[r2SCAN meta-GGA] In3AsSb2 (P-3m1), P-3m1 order with 17% unlike pairs: electronic DOS in a window of about ±0.4 eV centered on the Fermi energy = 0.496 states/eV per atom, total energy minus that of the P-3m1 configuration in which 33% of pairs are unlike = -1.048 meV per atom
[LAK] monoclinic VPO5 (#15): ΔE relative to P4/nmm = 40.46 meV per atom
[DFT (PBEsol)] tetragonal WZnAl2 (#119): calculated E_g = 0.00 eV
[WC] rhombohedral CaPb2 (#166): electronic DOS in a window of about ±0.2 eV centered on the Fermi energy = 0.219 states/eV per atom, Fermi-surface average of v_F = 5.137 10⁵ m/s